{"formula": "PtRhTe2", "sg": "Amm2, No. 38", "xc": "r2SCAN meta-GGA", "5d-projected electron count per Pt site in the occupied bands": 9.0, "DOS-weighted average of E − E_F over occupied Pt 5d states [eV]": -3.51, "4d-projected electron count per Rh site in the occupied bands": 8.4, "DOS-weighted average of E − E_F over occupied Rh 4d states [eV]": -2.23, "5s-projected electron count per Te site in the occupied bands": 1.8, "DOS-weighted average of E − E_F over occupied Te 5s states [eV]": -12.14}